Within scalar-relativistic r²SCAN, an isolated neutral Be–Tl atom pair (state: lowest found, energy reference: free atoms) (remark: not checked against measurements; lacks spin-orbit coupling, which matters here) is found to have an interaction energy (0.7 Å apart) of 197.3 eV, an interaction energy (0.8 Å apart) of 121.6 eV, an interaction energy (0.9 Å apart) of 76.51 eV, an interaction energy (1 Å apart) of 49.33 eV, an interaction energy (1.1 Å apart) of 32.46 eV and an interaction energy (1.2 Å apart) of 21.63 eV.

the reaction Ru(CH2CHCH2)2(cod)(g) + 3/2 (CH3)3CNH2(g) → Ru(s) + 37/6 CH3CHCH2(g) + 3/2 HCN(g) (cod: 1,5-cyclooctadiene) was studied in ωB97M(2) with measured sublimation enthalpies (remark: the same calculation in ωB97M-V missed its lab check), where its reaction enthalpy at 298 K equals 3.55 eV.

Within DFT-r2SCAN, substitutional N at the O site in low-density amorphous InGaZnO$_{4}$ (ρ = 5.53 g/cm³) (parent site O, CN = 4: Ga 1.87 Å, In 2.11 Å, In 2.24 Å, In 2.42 Å, Fermi level: CBM, references: ½N$_{2}$, ½O$_{2}$) (remark: a learned potential made the glass; not checked against measurements, and a related check on crystals missed; one site in one model) is found to have a formation energy (charge -1) of 4.11 eV.

CN* on the Si-terminated RhSi(011) surface (MnP structure type, axes b < a < c) was studied in RPBE//rev-vdW-DF2 (remark: the same calculation in rev-vdW-DF2 missed its lab check), where its formation energy (against CH4(g), NH3(g) and H2(g)) equals 2.70 eV.

As on Si's site next to Zn on Si's site in diamond cubic Si [Fd-3m] (charge +1, spin 1, about C3v symmetry, nucleus: Si with 4 Si at 2.35 to 2.37 Å, 3.86 Å from the atom with the most spin, mean of 6 alike) was studied in DFT-HSE06 (remark: the ground state is unsure; probably depends on the cell's size; the isotropic part lacks core polarization), where its principal ²⁹Si hyperfine value (smallest in size) equals 1.54 MHz, its principal ²⁹Si hyperfine value (middle in size) equals 2.25 MHz and its principal ²⁹Si hyperfine value (largest in size) equals -4.96 MHz.

the reactant complex of the gas-phase reaction HfCp2Cl2 + Si(OH)(CH3)(OSiH3)2 → Hf(OSi(CH3)(OSiH3)2)Cp2Cl + HCl (singlet; second reactant: a molecular model of a silanol beside a methyl; surface modeled: a low-k organosilicate) was studied in ωB97X-D3(BJ), where its H-Cl distance (bond that the reaction forms) equals 2.24 Å and its H-Cl Mayer bond order (bond that the reaction forms) equals 0.10.

Within HSE06-D3(BJ)//r²SCAN+rVV10, dicarbonyl(cyclopentadienyl)(ethyl)ruthenium adsorbed on a full inhibitor layer of (dimethylamino)trimethylsilane (bound by SiMe3(NMe2) + H* → SiC3H9* + C2H7N; 2.8 per nm²), less one molecule per cell, on amorphous SiO$_{2}$ film surface with an areal OH density of 4.1/nm² (supercell area of 1.45 nm²) (remark: not checked against measurements; one patch of a glass that a learned potential made; the slab has a lower form) is found to have a molecular adsorption energy (negative if bound) of -0.81 eV.

Al(N(CH3)2)(CH3) adsorbed on Mo(321) was studied in r²SCAN+rVV10//rev-vdW-DF2 (remark: the same calculation in rev-vdW-DF2 missed its lab check), where its formation energy (against Al(s), CH4(g), NH3(g) and H2(g)) equals -0.41 eV.

hydroxylated monoclinic HfO$_{2}$($\bar{1}$11) (2.3 terminal OH and 2.3 bridging OH per nm²) with adsorbed NH$_{2}$ (coverage 0.76 × 10¹⁴ cm⁻², molecular state) was studied in ωB97M-V//r²SCAN+rVV10 (remark: not checked against measurements), where its adsorption energy (negative if bound) equals -1.26 eV.

the reaction 2 NH* → NH2* + N* on N/Ti-terminated TiN(100) was studied in harmonic transition-state theory on optB88-vdW//rev-vdW-DF2 (remark: the same calculation in rev-vdW-DF2 missed its lab check on barriers), where its log10 of the forward rate constant in s⁻¹ (200 °C, per site at unit coverages) equals -0.6, its log10 of the forward rate constant in s⁻¹ (300 °C, per site at unit coverages) equals 1.5, its log10 of the forward rate constant in s⁻¹ (400 °C, per site at unit coverages) equals 3.1 and its log10 of the backward rate constant in s⁻¹ (300 °C, per site at unit coverages) equals 6.3.

Within rev-vdW-DF2, an isolated Rh adatom on clean β-Si$_{3}$N$_{4}$(0001) (remark: the same calculation in r2SCAN+rVV10 missed its lab check on metal adatoms; the surface is metastable, as it has a lower form) is found to have an adsorption energy from the free atom (negative if bound) of -5.333 eV.

Within r²SCAN+rVV10, Ca/Ti co-doped rocksalt AlN with 25% Ca and 25% Ti on the cation sites (zero external stress, random alloy modelled by one Al$_{24}$Ca$_{12}$Ti$_{12}$N$_{48}$ SQS) is found to have a volume per cation site of 20.35 Å³.

Within PBEsol on rescaled r²SCAN geometries, C trapped at a vacancy of Al in TiAl [P4/mmm] (remark: not checked against measurements; run without spin, though r2SCAN would give the crystal moments) is found to have a log10 of the vacancies per host atom needed to trap half of the C (100 °C) of -2.2, a log10 of the vacancies per host atom needed to trap half of the C (400 °C) of -1.5 and a log10 of the vacancies per host atom needed to trap half of the C (800 °C) of -1.2.

A C atom (in C3H9Si; bonded to 3 H and Si, and to W of the surface; one of 2 alike) of reacted SiMe3Cl (split into C3H9Si (on W) and Cl (on W)) on bare (110)-oriented tungsten surface (coverage 0.88 × 10¹⁴ cm⁻²) was studied in PBEsol ΔSCF on r²SCAN+rVV10 geometries (remark: not checked against measurements; other products may be lower), where its core-level C 1s binding-energy shift (relative to C bonded to 3 H and Si in gaseous SiMe3Cl, after adding the adsorbate-free surface's work function) equals -1.32 eV.

An ordered monolayer of the alkyne C14H26 (R-C≡CH → RCC* + ½ H2, R = dodecyl) on bare Co(0001) was studied in r²SCAN+rVV10 on rev-vdW-DF2 geometries (remark: not checked against measurements; a small difference, which magnifies errors), where its reaction energy per added molecule (on going from 3.81 to 4.76 per nm², negative if favourable) equals -2.6 eV and its reaction energy per added molecule (on going from 4.76 to 5.44 per nm², negative if favourable) equals -2.4 eV.